DFT results

tetragonal MgRuSn (space group P4/nmm, No. 129) by r²SCAN → absorptive part of the interband relative permittivity at 3 eV 11, absorptive part of the interband relative permittivity at 5 eV 8.5
cubic ScRuPdSn (space group F-43m, No. 216) by r²SCAN → absorptive part of the interband relative permittivity at 0.5 eV 38, absorptive part of the interband relative permittivity at 0.75 eV 21, absorptive part of the interband relative permittivity at 1 eV 21, absorptive part of the interband relative permittivity at 1.25 eV 17, absorptive part of the interband relative permittivity at 1.5 eV 14, absorptive part of the interband relative permittivity at 2 eV 14